Calculated properties

The reaction Ge-O + CH3OH → Ge-OCH3 + H-O of one molecule with one Ge-O bond in amorphous GeO2 (at one 1.74 Å bond picked as typical, with the attacked Ge bonded to 4 O, and the leaving O to 2 Ge at an angle of 126° to the bond) was studied in rev-vdW-DF2 on r2SCAN+rVV10 geometries (remark: barely checked against measurements; a learned potential made the glass; probably about 0.2 eV too low, to judge by coupled cluster on molecules; the highest of 2 saddles), where its transition state energy E$_{TS}$ (referenced to the free gas and pristine glass) equals 0.94 eV.
Within r2SCAN+rVV10, the reaction Si-CH3 + CH3OH → Si-OCH3 + CH4 of one molecule with one Si-CH3 bond in Si$_{30}$C$_{10}$O$_{55}$H$_{30}$ model of organosilicate glass (SiCOH) with a methyl-to-silicon ratio of 1:3 (lowest found in a search over such bonds) (remark: barely checked against measurements; the glass is a bond-switching model; probably about 0.2 eV too low, to judge by coupled cluster on molecules) is found to have a transition state energy E$_{TS}$ (referenced to the free gas and pristine glass) of 1.23 eV.
The reaction Ge-Ge + CH3OH → Ge-OCH3 + H-Ge of one molecule with one Ge-Ge bond in non-crystalline GeSe (at one 2.47 Å bond picked as typical, with the attacked Ge bonded to 2 Se and 2 Ge, and the leaving Ge to 2 Se and 2 Ge at angles of 91°, 102° and 151° to the bond) was studied in PBE0-D3(BJ) on r2SCAN+rVV10 geometries (remark: barely checked against measurements; a learned potential made the glass; probably about 0.2 eV too low, to judge by coupled cluster on molecules), where its transition state energy E$_{TS}$ (referenced to the free gas and pristine glass) equals 2.08 eV and its activation energy relative to the molecule's lowest-energy state next to the bond equals 2.77 eV.
The reaction Ti-O + NH3 → Ti-NH2 + H-O of one molecule with one Ti-O bond in non-crystalline SrTiO$_{3}$ (at one 1.78 Å bond picked as typical, with the attacked Ti bonded to 4 O, and the leaving O to 1 Ti and 3 Sr at angles of 99°, 108° and 133° to the bond) was studied in r2SCAN on r2SCAN+rVV10 geometries (remark: barely checked against measurements; a learned potential made the glass; other bonds change too; probably about 0.2 eV too low, to judge by coupled cluster on molecules; the search is unsure in glasses with a metal; the attacked bond doesn't fully break), where its transition state energy E$_{TS}$ (referenced to the free gas and pristine glass) equals 2.11 eV.
The reaction O-AlEt2* + O3 → O-AlEt(OOOEt)* (oxidant's insertion; following O-H* + AlEt3 → O-AlEt2* + C2H6; the grafted Al is bonded to one O and one OH of the surface) on α-cristobalite SiO$_{2}$(101) surface with a single-silanol density of 4.9 nm⁻² (1.63 nm² cell) was studied in HSE06-D3(BJ)//r2SCAN+rVV10 (remark: not checked against measurements; a barrierless path may exist; a lower path may exist; a spin crossing wasn't calculated; its electronic state is in doubt; one determinant describes ozone poorly), where its apparent activation energy (TS relative to the separated reactants) equals -1.08 eV and its activation energy of the reverse reaction equals 2.78 eV.
The reaction Si-C + HBr → Si-Br + H-C of one molecule with one Si-C bond in amorphous silicon oxycarbide with 9% C and no H (modelled as Si42C10O64) (at one 1.89 Å bond picked as typical, with the attacked Si bonded to 2 O and 2 C, and the leaving C to 4 Si at angles of 82°, 112° and 120° to the bond) was studied in PBE0-D3(BJ) on r2SCAN+rVV10 geometries (remark: barely checked against measurements; the glass is a bond-switching model; probably about 0.2 eV too low, to judge by coupled cluster on molecules), where its transition state energy E$_{TS}$ (referenced to the free gas and pristine glass) equals 2.98 eV and its activation energy relative to the molecule's lowest-energy state next to the bond equals 3.45 eV.
The reaction Hf-O + NH3 → Hf-NH2 + H-O of one molecule with one Hf-O bond in non-crystalline La$_{2}$Hf$_{2}$O$_{7}$ (at one 2.02 Å bond picked as typical, with the attacked Hf bonded to 6 O, and the leaving O to 2 Hf and 1 La at angles of 104° and 138° to the bond) was studied in rev-vdW-DF2 on r2SCAN+rVV10 geometries (remark: barely checked against measurements; a learned potential made the glass; other bonds change too; probably about 0.2 eV too low, to judge by coupled cluster on molecules; the search is unsure in glasses with a metal; the attacked bond doesn't fully break), where its transition state energy E$_{TS}$ (referenced to the free gas and pristine glass) equals 2.29 eV.
Within r2SCAN+rVV10, the reaction Si-O + H2 → Si-H + H-O of one molecule with one Si-O bond in amorphous Hf2Si2O5N2 (at one 1.66 Å bond picked as typical, with the attacked Si bonded to 2 O and 2 N, and the leaving O to 1 Si and 2 Hf at angles of 92° and 97° to the bond) (remark: barely checked against measurements; a learned potential made the glass; other bonds change too; probably about 0.2 eV too low, to judge by coupled cluster on molecules; the search is unsure in glasses with a metal; the highest of 2 saddles) is found to have a transition state energy E$_{TS}$ (referenced to the free gas and pristine glass) of 3.04 eV and an activation energy relative to the molecule's lowest-energy state next to the bond of 2.14 eV.
The reaction Si-H + NH3 → Si-NH2 + H2 of one molecule with one Si-H bond in silicon-rich hydrogenated amorphous silicon nitride (SiN:H) with 13% H (modelled as Si52N56H16) (lowest found in a search over such bonds) was studied in rev-vdW-DF2 on r2SCAN+rVV10 geometries (remark: barely checked against measurements; the glass is a bond-switching model; probably about 0.2 eV too low, to judge by coupled cluster on molecules), where its transition state energy E$_{TS}$ (referenced to the free gas and pristine glass) equals 0.76 eV.
Within r2SCAN+rVV10, the reaction Zn-O + CH3OH → Zn-OCH3 + H-O of one molecule with one Zn-O bond in non-crystalline InGaZnO$_{4}$ (at one 1.97 Å bond picked for a low transition state, with the attacked Zn bonded to 4 O, and the leaving O to 2 Zn and 2 In at angles of 84°, 113° and 166° to the bond) (remark: barely checked against measurements; a learned potential made the glass; other bonds change too; probably about 0.2 eV too low, to judge by coupled cluster on molecules; the search is unsure in glasses with a metal; the highest of 2 saddles; a higher saddle may lie on the way) is found to have a transition state energy E$_{TS}$ (referenced to the free gas and pristine glass) of 0.76 eV.
Within r2SCAN on r2SCAN+rVV10 geometries, the reaction Si-O + H2 → Si-H + H-O of one molecule with one Si-O bond in amorphous Zn2SiO4 (at one 1.68 Å bond picked as typical, with the attacked Si bonded to 4 O, and the leaving O to 1 Si and 3 Zn at angles of 87°, 108° and 108° to the bond) (remark: barely checked against measurements; a learned potential made the glass; other bonds change too; probably about 0.2 eV too low, to judge by coupled cluster on molecules; the search is unsure in glasses with a metal; reducing the cations instead may be far more favourable; the highest of 2 saddles) is found to have a transition state energy E$_{TS}$ (referenced to the free gas and pristine glass) of 2.50 eV and an activation energy relative to the molecule's lowest-energy state next to the bond of 2.34 eV.
Within PBE0-D3(BJ) on r2SCAN+rVV10 geometries, the reaction Si-O + HBr → Si-Br + H-O of one molecule with one Si-O bond in fluorosilicate glass (SiOF) with 7% F (modelled as Si36F8O68) (at one 1.62 Å bond picked as typical, with the attacked Si bonded to 4 O, and the leaving O to 2 Si at an angle of 142° to the bond) (remark: barely checked against measurements; the glass is a bond-switching model; probably about 0.2 eV too low, to judge by coupled cluster on molecules; the highest of 2 saddles) is found to have a transition state energy E$_{TS}$ (referenced to the free gas and pristine glass) of 1.81 eV and an activation energy relative to the molecule's lowest-energy state next to the bond of 2.26 eV.
Within rev-vdW-DF2 on r2SCAN+rVV10 geometries, the reaction S-S + CH3OH → S-OCH3 + H-S of one molecule with one S-S bond in non-crystalline GeS$_{2}$ (at one 2.06 Å bond picked for a low transition state, with the attacked S bonded to 1 S and 1 Ge, and the leaving S to 1 S and 1 Ge at an angle of 93° to the bond) (remark: barely checked against measurements; a learned potential made the glass; other bonds change too; probably about 0.2 eV too low, to judge by coupled cluster on molecules; the highest of 2 saddles; a higher saddle may lie on the way) is found to have a transition state energy E$_{TS}$ (referenced to the free gas and pristine glass) of 2.06 eV and an activation energy relative to the molecule's lowest-energy state next to the bond of 2.24 eV.
Within rev-vdW-DF2 on r2SCAN+rVV10 geometries, the reaction Si-O + NH3 → Si-NH2 + H-O of one molecule with one Si-O bond in non-crystalline CaMgSi$_{2}$O$_{6}$ (mean over 3 typical bonds) (remark: barely checked against measurements; a learned potential made the glass; probably about 0.2 eV too low, to judge by coupled cluster on molecules; the search is unsure in glasses with a metal; at some sites it includes a lasting rearrangement of the glass) is found to have a transition state energy E$_{TS}$ (referenced to the free gas and pristine glass) of 2.03 eV.
The reaction Si-C + HBr → Si-Br + H-C of one molecule with one Si-C bond in Si$_{32}$C$_{16}$O$_{48}$H$_{32}$ supercell representing OSG (SiCOH) with one CH$_{2}$ bridge per three oxygen bridges (at one 1.87 Å bond picked for a low product, with the attacked Si bonded to 2 O and 2 C, and the leaving C to 2 H and 2 Si at angles of 103°, 114° and 116° to the bond) was studied in PBE0-D3(BJ) on r2SCAN+rVV10 geometries (remark: barely checked against measurements; the glass is a bond-switching model; other bonds change too; probably about 0.2 eV too low, to judge by coupled cluster on molecules), where its transition state energy E$_{TS}$ (referenced to the free gas and pristine glass) equals 2.89 eV and its activation energy relative to the molecule's lowest-energy state next to the bond equals 3.34 eV.
The reaction Mg-O + NH3 → Mg-NH2 + H-O of one molecule with one Mg-O bond in non-crystalline MgSiO$_{3}$ (at one 2.09 Å bond picked as typical, with the attacked Mg bonded to 5 O, and the leaving O to 1 Si and 3 Mg at angles of 91°, 95° and 104° to the bond) was studied in rev-vdW-DF2 on r2SCAN+rVV10 geometries (remark: barely checked against measurements; a learned potential made the glass; other bonds change too; probably about 0.2 eV too low, to judge by coupled cluster on molecules; the search is unsure in glasses with a metal; a higher saddle may lie on the way), where its transition state energy E$_{TS}$ (referenced to the free gas and pristine glass) equals 2.53 eV.